formula; symmetry; system; functional; remark; result
aluminium monotelluride (AlTe); R-3m; +1.5% biaxial strain in (0001), no Poisson relaxation; r2SCAN+rVV10; -; "E_strain 3.941 meV atom⁻¹; average in-plane stress (tensile positive) 1.325 GPa"
L12 NbRh3; -; +3% biaxial strain in (110), no Poisson relaxation; PET-OMat-S (machine-learned potential); -; "E_strain 44.08 meV atom⁻¹; average in-plane stress (tensile positive) 14.81 GPa"
SrMgIrGa; R3m; on the lattice of SrMgNiGa; DFT (PBEsol); -; "DOS near EF (about ±0.2 eV) 0.535 states/eV per atom; polarization-averaged intraband plasma energy 4.521 eV; Drude plasma frequency for light polarized in the basal plane 5.394 eV; unscreened plasma frequency along c 1.775 eV; product of resistivity and electron mean free path, averaged over directions 16.01 10⁻¹⁶ Ω m²; basal-plane ρλ 11.71 10⁻¹⁶ Ω m²"
CaRu2Al3; P4/mmm; -; DFT-LDA; -; mean atomic volume 15.8 Å3/atom
Fe7Co; R-3m; -; SCAN+rVV10; -; net magnetization 2.51 Bohr magnetons per atom
AgAu5Ga2; I4/mmm; -; DFT (PBEsol); -; formation energy -0.08 eV/atom
HfTiNbCu; P4mm; -; vdW-DF3-opt1; -; formation energy -0.04 eV/atom
ordered W0.5Mo0.5Si; Imm2; -; HISS; -; "DOS near EF (about ±0.2 eV) 0.279 states/eV per atom; avg. Fermi velocity vF 5.198 10⁵ m/s"
ordered MgAs0.5P3.5; P1; (001)-plane biaxial strain: +2%; r2SCAN meta-GGA; without LO-TO splitting; highest phonon wavenumber at q = 0 (without LO–TO splitting) 473 cm-1
ordered CdS0.5Se0.5; P-4m2; (110)-plane biaxial strain: +4.5%; GLLB-SC; -; theoretical E_gap 1.44 eV
TiPt5P; P4/mmm; -; PET-OMat-S (machine-learned potential); -; softest optical mode frequency at q = 0 (negative if unstable) 73.07 cm-1
ZrMoN2; P312; -; PET-OMat-S (machine-learned potential); -; compression modulus 268 GPa
BaZn3O4; Cmmm; -; DFT (PBEsol); doubtful: the gap is so narrow that the bands may be inverted; hole effective mass mh* harmonically averaged over directions 0.812 mₑ
Ba2MgN6C6O6; R-3; -; DFT (PBEsol); -; formation energy -1.30 eV/atom
Cu3AsSe4; P-43m; -; r2SCAN meta-GGA; -; mean atomic volume 21.5 Å3/atom
MnFe2Ni; I4/mmm; (001)-plane biaxial strain: -1%; DFT (PBEsol); "doubtful; without LO-TO splitting"; highest phonon wavenumber at q = 0 (without LO–TO splitting) 289 cm-1
Sc2GaP; Cmcm; -; r2SCAN meta-GGA; -; mean atomic volume 19.5 Å3/atom
Ti2TaVGe2; P-4m2; -; r2SCAN meta-GGA; -; mean atomic volume 16.0 Å3/atom
AuInTe4; C2/m; (001)-plane biaxial strain: +1.5%; PET-OMat-S (machine-learned potential); -; mean atomic volume 31.4 Å3/atom
Ta2Ti2GeSi; P4mm; +2.25% shear deformation between [110] and [001]; HSE06 hybrid DFT; -; "DOS near EF (about ±0.2 eV) 0.400 states/eV per atom; E_strain 1.329 meV atom⁻¹; shear stress τ 1.557 GPa"
ScCuPb; F-43m; -; DFT (PBEsol); -; "DOS near EF (about ±0.2 eV) 0.175 states/eV per atom; avg. Fermi velocity vF 4.097 10⁵ m/s; Voigt–Reuss–Hill shear modulus 50.22 GPa; Hill Young's modulus EH 125.9 GPa; C11 148.4 GPa; C12 53.66 GPa"
YGe3; Cmcm; -; DFT (PBEsol); -; softest optical mode frequency at q = 0 (negative if unstable) 59.91 cm-1
D022 VNi3; -; +1.12% shear deformation between [100] and [001]; DFT (PBEsol); -; softest optical mode frequency at q = 0 (negative if unstable) 213.0 cm-1
Li5CuO4; C2/m; (100)-plane biaxial strain: -1.5%; r2SCAN meta-GGA; -; softest optical mode frequency at q = 0 (negative if unstable) 253.1 cm-1
Mg3Sc4Ir; P4/mmm; -; r2SCAN meta-GGA; doubtful: the average over energy may be far from the value at the Fermi level itself, and can even change the other way; DOS near EF (about ±0.2 eV) 0.720 states/eV per atom
Cs3AuBr2; Immm; -; GW (G0W0 from HSE06); -; theoretical E_gap 5.58 eV
RuIr3; Cmmm; -; r2SCAN meta-GGA; -; "DOS near EF (about ±0.2 eV) 0.850 states/eV per atom; avg. Fermi velocity vF 7.065 10⁵ m/s; polarization-averaged intraband plasma energy 9.965 eV; product of resistivity and electron mean free path, averaged over directions 4.018 10⁻¹⁶ Ω m²"
ScGa2AlO6; R-3; -; DFT (PBEsol); -; "C33 277.6 GPa; C44 76.60 GPa; VRH Poisson's ratio 0.267; speed of sound (longitudinal, polycrystalline) 7.947 km s⁻¹; polycrystalline transverse sound velocity 4.479 km s⁻¹; elastic Debye temperature θD 683.0 K"
Cs2AuI; Fm-3m; -; LDA (VWN); -; electron band mass 0.40 mₑ
Sc2ZnO4; R3m; -; r2SCAN+D3(BJ); -; low-frequency dielectric constant 18.8
TaW2MoCo2; Fmm2; -; GAM; -; DOS near EF (about ±0.2 eV) 0.953 states/eV per atom
RbFeSe2; C2/c; (010)-plane biaxial strain: +1.6%; r2SCAN meta-GGA; -; net magnetization 0.00 Bohr magnetons per atom